Calculated properties

[HSE12] CaMo2O4 (space group Cmcm), neutral Mo vacancy, 42-atom cell: DOS within ~0.4 eV of E_F = 0.133 states/eV per atom
[PBEsol] HfZrGa2 (space group C2), neutral Ga vacancy (next to 2 Ga, 2 Hf and 5 Zr), 32-atom cell, from the pure elements: formation enthalpy = 3.1 eV
[SOGGA] Si7CGe6 (space group R3): theoretical widest band gap in the vicinity of the Fermi level = 0.460 eV, theoretical ε(lowest unoccupied) − ε(highest occupied) = 0.460 eV
[mBEEF] eta2-AlCu, Bi-on-Al substitution (next to 5 Al and 6 Cu), substituted fraction x = 1/15: DOS within ~0.4 eV of E_F = 0.241 states/eV per atom
[PET-OMAD-S (machine-learned potential)] Sr2Pt4Si3 (space group I-4m2) (remark: without LO-TO splitting): highest Γ-point phonon frequency = 397 cm-1
[r2SCAN] Pt2In3 (space group P-3m1), (0001) surface, 11.1 Å film: DOS within ~0.2 eV of E_F = 0.308 states/eV per atom
[r2SCAN] ilmenite-type ZnSnO3, Sc-on-Zn substitution, substituted fraction x = 1/8: substitution energy E_sub = -4.2 eV
[HISS+SOC] Cu2CdGeS3Te (space group Cm), (010)-oriented surface, 15.8 Å thin film: theoretical energy band gap = 2.3 eV
[PBEsol] Zr3O (space group R-3c), Co-on-Zr substitution, substituted fraction x = 1/24: substitution energy E_sub = 2.1 eV
[PET-OMat-S (machine-learned potential)] CeRuSi3 (space group I4mm), Pd-on-Ru substitution, substituted fraction x = 1/5: substitution energy E_sub = 0.0 eV
[HSE06] TiIrP (space group Pnma), neutral Ti-on-Ir antisite, 24-atom cell: DOS within ~0.4 eV of E_F = 0.333 states/eV per atom
[PBEsol] GdPtP, (11-20) slab, roughly 10 Å in thickness, outermost Gd sites occupied by La: DOS within ~0.2 eV of E_F = 0.380 states/eV per atom, spin polarisation in the vicinity of the Fermi level = -3.42 %, maximum local spin moment = 6.782 μB
[PET-OMAD-S (machine-learned potential)] stannite Zn2CuGaSe4 (space group I-42m): C44 = 38.75 GPa, Poisson's ratio (Voigt–Reuss–Hill average) = 0.311, aggregate compressional wave velocity V_P = 4.308 km/s, transverse wave speed c_T in a polycrystalline solid = 2.256 km/s, Θ_D (elastic) = 268.5 K
[HSE06] HfNi4P2 (space group P4_2/mnm), neutral P-on-Ni antisite defect, relative to the pure elements, supercell of 28 atoms (remark: doubtful: it includes the strain energy of another functional's geometry): formation enthalpy = 1.0 eV
[r²SCAN+SOC] Pd4Ag2Hg (space group Immm): volume = 16 Å3/atom
[optPBE-vdW] Th2Al2C3 (space group Pnnm), (010)-oriented surface, 17.3 Å thin film: WF = 3.4 eV
[EV93] Mg2Al3GaO8 (space group Cm): m_h* (harmonic average over directions) = 2.446 m_0
[HSE06] ZnCrAlS4 (space group Imma), Ga-on-Al substitution, substituted fraction x = 1/4: substitution energy E_sub = 1.5 eV
[r2SCAN] Rb2LiLuCl6 (space group Fm-3m), Se-on-Cl substitution, doped with 16.7% selenium (remark: doubtful): maximum local spin moment = 0.608 μB
[WC] zinc-blende CdTe (space group F-43m), Fe-on-Cd substitution, substituted fraction x = 1/16: M_tot per cell = 4.074 μB, maximum local spin moment = 3.116 μB
[AM05] Au3Sn2Ge2 (space group C2/m), (110)-oriented surface, 11.3 Å thin film: theoretical energy band gap = 0.0 eV
[HSE06] Sc8RuPtPd4Zn2 (space group C2/m): theoretical energy band gap = 0.0 eV
[r2SCAN] Hf2ZrNbN4 (space group P-6m2), (11-20)-oriented surface, 6.2 Å thin film: theoretical energy band gap = 0.0 eV
[r2SCAN] MnFe2Co (space group P-6m2) (remark: doubtful): volume = 12 Å3/atom